At the transition-state theory on r²SCAN+rVV10 level, tetrakis(tert-butoxo)hafnium adsorbed on a full inhibitor layer of acetylacetone (enol) (bound by Hacac → C5H7O2* + ½ H2; 2.5 per nm²) on bare (0001) face of ruthenium (1.57 nm² slab cell, gas phase at 10 Pa) (remark: not checked against measurements; with estimated vibrations) shows a log₁₀ of the equilibrium fractional surface coverage of the undissociated molecule at 250 °C, reactions excluded of -6.3.

At the transition-state theory on optB88-vdW//r²SCAN+rVV10 level, HfCl4 adsorbed on a full inhibitor layer of acetic acid (bound by AcOH + OH* → C2H3O2* + H2O; 5.4 per nm²) on amorphous Al2O3 with 7.2 OH per nm² (1.11 nm² cell, gas at 10 Pa) (remark: not checked against measurements; one patch of a glass that a learned potential made; the reference layer relaxed to a lower form; the slab has a lower form; with estimated vibrations) shows a log₁₀ of the equilibrium fractional surface coverage of the undissociated molecule at 250 °C, reactions excluded of 0.0.

According to transition-state theory on rev-vdW-DF2//r²SCAN+rVV10, RuO4 adsorbed on a full inhibitor layer of 1,3-dimethylimidazol-2-ylidene (bound by IMe + H* → C5H9N2*; 0.7 per nm²) on SiOCH model surface of methylated a-SiO2 (2.8 Si-CH3/nm², 1.4 OH/nm²) (1.45 nm² slab cell, gas phase at 10 Pa) (remark: not checked against measurements; one patch of a glass that a learned potential made; the slab may have a lower form; with estimated vibrations) has a log₁₀ of the equilibrium fractional surface coverage of the undissociated molecule at 250 °C, reactions excluded of -8.9.

According to transition-state theory on optB88-vdW//r²SCAN+rVV10, GeH4 adsorbed on a-HfO2 slab with 6.7 surface OH per nm² (1.19 nm² slab cell, gas phase at 10 Pa) (remark: not checked against measurements; one patch of a glass that a learned potential made) has a log₁₀ of the equilibrium fractional surface coverage of the undissociated molecule at 250 °C, reactions excluded of -6.4.